crystal, system, functional, remark, result
pristine (100) surface of TiN, "reaction [C6H6N]* + WCl5 → Cl* + [C6H6N]WCl4 at a full inhibitor layer of aniline (bound by aniline → C6H6N* + ½ H2; 4.5 per nm²), 1.78 nm² cell, gas at 10 Pa", transition-state theory on optB88-vdW//r2SCAN+rVV10, "not checked against measurements; from a constrained structure, not a true saddle; in the adsorbed product the ligand only bridges to the surface; the top may be a constrained point on the way into the layer; with estimated vibrations", log10 of the back-reaction rate constant in s⁻¹ at 400 °C -7.9
"W(110)-(2×1)-O (0.5 ML, threefold hollow sites)", "reaction [C6H6N]* + HfCl4 → Cl* + [C6H6N]HfCl3* at a full inhibitor layer of aniline (bound by aniline → C6H6N* + ½ H2; 3.5 per nm²), less one molecule per cell,, 1.70 nm² cell, gas at 10 Pa", transition-state theory on optB88-vdW//r2SCAN+rVV10, "not checked against measurements; from a constrained structure, not a true saddle; other bonds change too; with estimated vibrations", log10 of the back-reaction rate constant in s⁻¹ at 250 °C 2.4